Calculated properties

Formula  Space group  System  Theory  Remark  Result
monoclinic HfO2  P21/c  C on O's site next to Zr on Hf's site, charge -1, spin 1/2, on the O site with 4 Hf at a mean 2.20 Å, about C1 symmetry, nucleus: O with 3 Hf at 2.04 to 2.15 Å, 2.92 Å from the atom with the most spin  PBEsol on HSE06 geometries  this charge is never the stable one  ¹⁷O A_iso -6.06 MHz; uniaxial hyperfine constant b of the oxygen-17 nucleus (A∥ = a + 2b) -4.22 MHz; ¹⁷O quadrupole coupling constant -0.58 MHz; net unpaired spin inside the atomic Voronoi polyhedron 0.028 electrons
corundum (Al2O3)  -  germanium substitutional on aluminum adjacent to a lanthanum substitutional on aluminum (Ge_Al–La_Al), charge +2, spin 1/2, about C1 symmetry, nucleus: O with 4 Al at 1.86 to 1.98 Å, 2.57 Å from the atom with the most spin  r2SCAN on HSE06 geometries  in a test radical the isotropic part was over 25% off the all-electron value  ¹⁷O A_iso -5.37 MHz; uniaxial hyperfine constant b of the oxygen-17 nucleus (A∥ = a + 2b) -6.69 MHz